vdW-DF2 gives Co4 Ga3 In1 La2 (space group P-4m2) (uniaxially strained by +1% along [001]) a density of states within about 0.2 eV of the Fermi level of 0.662 states/eV per atom. LDA gives Ga1 Mg1 Ti1 Zn1 (space group Pmmm) a density of states within about 0.2 eV of the Fermi level of 0.440 states/eV per atom and a mean Fermi velocity of 4.417 10⁵ m/s. LDA gives cubic BaFeO3 (space group Pm-3m) (-1.2% uniaxial strain along [001]) a density of states within about 0.2 eV of the Fermi level of 0.232 states/eV per atom, a spin polarisation near the Fermi level of -19.68 % and a largest spin moment on one atom of 2.843 μB. SCAN+rVV10 gives Ni5Co2Sn (space group I4/mmm) (remark: doubtful: the run may have ended in a false, metastable or unconverged electronic or spin state) a density of states within about 0.2 eV of the Fermi level of 0.798 states/eV per atom, a spin polarisation near the Fermi level of -56.49 % and a largest spin moment on one atom of 2.014 μB. v2-sregTM predicts that Hf2 O1 Zr1 (space group Cc) has a density of states within about 0.2 eV of the Fermi level of 0.335 states/eV per atom. OFR2 gives Ru2AgSn4 (space group R-3m) a density of states within about 0.2 eV of the Fermi level of 0.573 states/eV per atom. PBEsol gives Fe3 Sn2 (space group R-3m) ((0001) plane strained biaxially by +3%, remaining dimensions unchanged) a density of states within about 0.2 eV of the Fermi level of 0.557 states/eV per atom, a spin polarisation near the Fermi level of 10.76 %, a largest spin moment on one atom of 2.115 μB, an energy relative to the unstrained cell of 24.82 meV/atom and a mean in-plane stress, positive in tension of 7.995 GPa. Experimentally, unstrained Fe3 Sn2 (rhombohedral, R-3m) has an ordered moment of 2.02 μB (for Fe, 4.2 K). rMS-RPBEl predicts that In1 Ir7 (space group Fm-3m) (remark: doubtful) has a density of states within about 0.2 eV of the Fermi level of 0.757 states/eV per atom.